First-principles data

* TaSiGe₂ (#115): revPBE volume per atom 24.5 Å^3/atom
* YFe₃ (#166): PBEsol theoretical electronic band gap 0.00 eV
* strontium titanium oxide (SrTiO₃) (#99), +1.6% (001) biaxial strain: PBE (remark: doubtful: the cell's symmetry or starting geometry may have kept it from a lower structure) ⟨σ∥⟩ (tension positive) 4.747 GPa
* Li2Ag (R3m): PBE unit-cell parameter a 2.967 Å, lattice constant c 20.76 Å, D_calc 3.832 g/cm^3, ⟨dNN⟩ 2.791 Å
* InP₂N₃ (#8): GW (G₀W₀@PBE) theoretical Eg (direct) 1.396 eV
* MgCdSnGeO₆ (#146), -1.5% (0001) biaxial strain: vdW-DF-cx volume per atom 11.2 Å^3/atom
* LuOs₂Si₂ (#139): PBEsol+SOC D(E) averaged from about 0.2 eV below to about 0.2 eV above EF 0.579 states/eV per atom
* TaNb₃S₈ (#10), -1.5% (001) biaxial strain: PBE volume per atom 19.5 Å^3/atom
* RuPdNi₂Si₄ (#6), uniaxial strain ∥ [010]: +2.25%, transverse dimensions constant: PBEsol ⟨dNN⟩ 2.344 Å, d_min(Ni–first shell) 2.333 Å, longest Ni bond length in the first coordination shell 2.467 Å
* LaIn₂N₃ (#164): HSE06 theoretical Eg (direct) 1.840 eV
* NbMo₅ (#65), +1% (001) biaxial strain: PBEsol unit-cell parameter a 3.181 Å, unit-cell edge length b 4.516 Å, lattice constant c 13.22 Å, D_calc 10.01 g/cm^3, ⟨dNN⟩ 2.699 Å, d_min(Mo–first shell) 2.683 Å
* K2Fe2ZnO4 (C2/c): r2SCAN maximum site-projected spin moment 3.480 μ_B